Calculated properties

Task: estimate the RPBE ΔSCF on r²SCAN+rVV10 geometries result for a surface Ni atom (bonded to 4 Si, and to Xe of the adsorbate; 0.1 Å above the adsorbate-free surface's top heavy atom) beside reacted XeF2 (split into Xe (on Ni) and 2 × F (on Si)) on pristine NiSi(010) in the Pnma setting with b as the smallest lattice parameter (at a coverage of 0.89/nm²) (remark: its lab check passed, but had no case like this; the thin slab distorts; the surface is metastable, as it has a lower form; other products may be lower).
Answer: XPS chemical shift of Ni 2p3/2 from the substrate component -0.85 eV